1. splitting of a free CrO2I2 molecule into neutral CrOI2 and O fragments: CCSD(T)//ωB97X-D3(BJ) (remark: not checked against measurements; some of this molecule's thresholds have a large triples correction; spin-contaminated) D_0 4.69 eV